Q: What does DD-RSH-CAM give for a Zn interstitial in cubic ordered In0.75Al0.25As (space group P-43m) (ordered phase of the alloy)?
A: The minimum Zn–As interatomic distance in charge state +2 is 2.55 Å.

Q: What does HSE06 give for a Zn atom occupying a Ga lattice site in zincblende GaAs?
A: The minimum Zn–As interatomic distance in charge state -1 is 2.44 Å and the off-center distance of the Zn dopant, charge state -1 is 0.01 Å.